DFT results

Zn₂In₂S₅ (R3m, no. 160), two-dimensional (2D) nanosheet, 2-layer by rVV10 -> cleavage energy 0.8 J/m2
HfTi₃Pd₂(110) (P4mm, no. 99), 6.6 Å thick film by HSE06 hybrid DFT -> work function 3.9 eV
Ga₃AlP₂Sb₂ (P3m1, no. 156), neutral P on the Al site (PAl), 32-atom cell, chemical potentials of the pure elements by r²SCAN+rVV10+SOC (remark: doubtful: it includes the strain energy of another functional's geometry) -> formation energy 2.1 eV
FeCo₂(001) (C2/m, no. 12), 11.9 Å thick film by r2SCAN meta-GGA -> work function 4.1 eV